Computed values

At the AM05 level, IrIn (Pm-3m) (+3% biaxial strain in the (001) plane, other dimensions held) shows a density of electronic states g(E) within roughly 0.2 eV on either side of the Fermi level of 0.575 states/eV per atom, an average Fermi velocity of 3.412 10⁵ m/s, an energy relative to the unstrained structure of 32.02 meV atom⁻¹ and an average in-plane stress (tensile positive) of 10.03 GPa.